Calculated properties

Within ωB97M-V//ωB97X-D3(BJ), the gas-phase dissociative electron attachment e⁻ + Hf(iPr)(NMe2)3 → Hf(NMe2)3⁻ + iPr (remark: not checked against measurements) is found to have a reaction threshold energy from thermochemistry at 0 K of 3.00 eV.
Within r²SCAN-D4//ωB97X-D3(BJ), the gas-phase dipolar dissociation e⁻ + Cr(C6H6)(CO)2 → Cr(CO)2⁻ + C6H6⁺ + e⁻ (remark: not checked against measurements; a ground state's spin is unsure) is found to have a reaction threshold energy from thermochemistry at 0 K of 10.53 eV.
the gas-phase dissociative electron attachment e⁻ + Ge(hmds)(OH) → Ge(OH)⁻ + hmds (hmds: bis(trimethylsilyl)amido) was studied in PBE0-D3(BJ)//ωB97X-D3(BJ) (remark: not checked against measurements), where its reaction threshold energy from thermochemistry at 0 K equals 3.14 eV.
the gas-phase dissociative ionization e⁻ + MgCp(tBu) → Mg(tBu) + Cp⁺ + 2 e⁻ was studied in B2GP-PLYP-D3(BJ)//ωB97X-D3(BJ) (remark: not checked against measurements), where its reaction threshold energy from thermochemistry at 0 K equals 11.76 eV.
Within r²SCAN-D4//ωB97X-D3(BJ), the gas-phase dissociative ionization e⁻ + PtMe3(NH2) → PtMe2(NH2) + CH3⁺ + 2 e⁻ (remark: not checked against measurements) is found to have a reaction threshold energy from thermochemistry at 0 K of 11.98 eV.
dissociative electron capture by gaseous Rh(SiH3)(CO)3 to form the Rh(CO)3⁻ anion and neutral SiH3 was studied in CCSD(T)//ωB97X-D3(BJ) (remark: not checked against measurements), where its reaction threshold energy from thermochemistry at 0 K equals 0.54 eV.
the gas-phase electron-impact dissociative ionization e + WCl3Br2 → WCl2Br2⁺ + Cl + 2e was studied in CCSD(T)//ωB97X-D3(BJ) (remark: not checked against measurements; some of this molecule's thresholds have a large triples correction), where its reaction threshold energy from thermochemistry at 0 K equals 10.63 eV.
Within CCSD(T)//ωB97X-D3(BJ), the gas-phase dissociative electron attachment e⁻ + SeH(OSiMe3) → Se(OSiMe3)⁻ + H (remark: not checked against measurements) is found to have a reaction threshold energy from thermochemistry at 0 K of 0.89 eV.
the gas-phase dissociative electron attachment e⁻ + IrCp(N2) → Ir(N2) + Cp⁻ was studied in CCSD(T)//ωB97X-D3(BJ) (remark: not checked against measurements), where its reaction threshold energy from thermochemistry at 0 K equals 1.76 eV.
Within CCSD(T)//ωB97X-D3(BJ), the gas-phase dissociative electron attachment e⁻ + PMe2(SiMe3) → PMe(SiMe3) + CH3⁻ (remark: not checked against measurements) is found to have a reaction threshold energy from thermochemistry at 0 K of 2.98 eV.
Within r²SCAN-D4//ωB97X-D3(BJ), the gas-phase dissociative electron attachment e⁻ + Co(CO)2(NO)(thf) → Co(CO)2(NO)⁻ + THF (thf: tetrahydrofuran) (remark: not checked against measurements) is found to have a reaction threshold energy from thermochemistry at 0 K of -1.19 eV.
the gas-phase dissociative ionization e⁻ + Co(NMe2)2 → Co(NMe2) + NMe2⁺ (rearranged) + 2 e⁻ was studied in CCSD(T)//ωB97X-D3(BJ) (remark: not checked against measurements; a ground state's spin is unsure), where its reaction threshold energy from thermochemistry at 0 K equals 8.88 eV.
Within PBE0-D3(BJ)//ωB97X-D3(BJ), the gas-phase ion-pair formation e⁻ + CH2NMe2 → NMe2⁺ (rearranged) + CH2⁻ + e⁻ (parent molecule: dimethylaminomethyl radical) (remark: not checked against measurements) is found to have a reaction threshold energy from thermochemistry at 0 K of 9.41 eV.
the gas-phase dissociative electron attachment e⁻ + MgCp2(OH2) → MgCp(OH2)⁻ (as loosely held pieces) + Cp was studied in B2GP-PLYP-D3(BJ)//ωB97X-D3(BJ) (remark: not checked against measurements), where its reaction threshold energy from thermochemistry at 0 K equals 2.49 eV.
the gas-phase dissociative ionization e⁻ + SiCl2(NHtBu) → SiCl(NHtBu) + Cl⁺ + 2 e⁻ was studied in CCSD(T)//ωB97X-D3(BJ) (remark: not checked against measurements), where its reaction threshold energy from thermochemistry at 0 K equals 15.52 eV.
Within ωB97M-V//ωB97X-D3(BJ), the gas-phase ion-pair formation e⁻ + HfCl(NMe2)2 → HfCl(NMe2)⁻ + NMe2⁺ (rearranged) + e⁻ (remark: not checked against measurements) is found to have a reaction threshold energy from thermochemistry at 0 K of 8.99 eV.
Within CCSD(T)//ωB97X-D3(BJ), the gas-phase dissociative electron attachment e⁻ + SnCl2(OMe2) → SnCl(OMe2)⁻ (as loosely held pieces) + Cl (remark: not checked against measurements) is found to have a reaction threshold energy from thermochemistry at 0 K of 3.07 eV.
Within CCSD(T)//ωB97X-D3(BJ), the gas-phase dissociative ionization e⁻ + IrCp(CO) → Ir(CO)⁺ + Cp + 2 e⁻ (remark: not checked against measurements; a large triples correction; a ground state's spin is unsure) is found to have a reaction threshold energy from thermochemistry at 0 K of 11.87 eV.
Within PBE0-D3(BJ)//ωB97X-D3(BJ), the gas-phase ion-pair formation e⁻ + PtHMe(cod) → PtHMe⁻ + cod⁺ + e⁻ (cod: 1,5-cyclooctadiene) (remark: not checked against measurements) is found to have a reaction threshold energy from thermochemistry at 0 K of 10.12 eV.
the gas-phase dissociative electron attachment e⁻ + Te(NEt2)(OH) → Te(NEt2)⁻ + OH was studied in CCSD(T)//ωB97X-D3(BJ) (remark: not checked against measurements), where its reaction threshold energy from thermochemistry at 0 K equals 1.07 eV.
the gas-phase dissociative ionization e⁻ + Hf(OMe)4(py) → Hf(OMe)4 + pyridine⁺ + 2 e⁻ (py: pyridine) was studied in PBE0-D3(BJ)//ωB97X-D3(BJ) (remark: not checked against measurements), where its reaction threshold energy from thermochemistry at 0 K equals 9.56 eV.
Within CCSD(T)//ωB97X-D3(BJ), the gas-phase dissociative ionization e⁻ + PdCpH → PdH + Cp⁺ + 2 e⁻ (remark: not checked against measurements) is found to have a reaction threshold energy from thermochemistry at 0 K of 10.62 eV.
Within B2GP-PLYP-D3(BJ)//ωB97X-D3(BJ), the gas-phase dissociative electron attachment e⁻ + CoCp(CO)(NMe3) → Co(CO)(NMe3) + Cp⁻ (remark: not checked against measurements; a ground state's spin is unsure; spin-contaminated; an electronic state is unsure) is found to have a reaction threshold energy from thermochemistry at 0 K of 1.00 eV.
the gas-phase ion-pair formation e⁻ + Nb(NMe2) → Nb⁻ + NMe2⁺ (rearranged) + e⁻ was studied in ωB97M-V//ωB97X-D3(BJ) (remark: not checked against measurements; an atom's spin-orbit lowering may be too small), where its reaction threshold energy from thermochemistry at 0 K equals 8.40 eV.